monoclinic Mg₄Zn₄TeSSe₆ (Cm) | PBE0-1/3 (remark: doubtful: it includes the strain energy of another functional's geometry) | mixing energy relative to Mg₂Zn₂SSe₃ and Mg₂Zn₂TeSe₃ in the R3m structure: -0.512 meV/atom